Computed values

compound; space group; method; remark; Nb3W–Mo3W mixing energy (Pm-3n endmembers as reference) [meV atom⁻¹]
NbMo5W2; #115; vdW-DF3-opt2; doubtful; -16.69